crystal  system  method  remark  surface excess stress per side of the slab, parallel to the 5.04 Å cell axis (negative if compressive) [N/m]  excess stress per surface transverse to the 5.04 Å cell edge (positive values tensile) [N/m]  magnitude of the excess shear stress per face along the 5.04 Å cell edge [N/m]
a free-standing (001) film of 6 cation layers cut from polar orthorhombic (Pca21) Hf0.5Zr0.5O2  polar axis c, Hf and Zr in alternate planes, with 1 × (O replaced by 2 Cl) on each face per 26 Å² cell, faces named by its polarization as cut  r2SCAN+rVV10  not checked against measurements; the film left that phase as it relaxed, and what it became depends on the search  -9.67  -5.87  0.82